First-principles data

formula	space group	case	functional	remark	atomic volume [Å^3/atom]
Rb3AlF6	I4/m, no. 87	-	PET-MAD-S 1.6 (machine-learned potential)	-	17.2
Ga3AlBP5	R3m, no. 160	-	r2SCAN	-	18.6
W2Ru3Ni	Cm, no. 8	+2.4% (100) biaxial strain	r2SCAN	-	14.3
PdPt3Se8	R-3, no. 148	+1.6% (0001) biaxial strain	r2SCAN	-	20.1
TiNb4C4	I4/m	-2% uniaxial strain along [110]	PET-MAD-S 1.6 (machine-learned potential)	-	12.1
CoCu4Al2	R-3m	-	HSE06	doubtful	12.8
Sc4C2SbAs	P-6m2, no. 187	-	PBEsol	-	16.7
TiTaO4	P2_12_12, no. 18	-	SevenNet-0 (machine-learned potential)	-	11.4
Hg3ZnS4	Amm2, no. 38	-	SOGGA11	-	26.7
ScHOSe	P21/m	-	r2SCAN	-	14.4
UCoP2	P4/nmm	+3% uniaxial strain along [001]	r2SCAN	doubtful	16.3
ScFeC2	P4/nmm, no. 129	-	HSE06	doubtful	10.6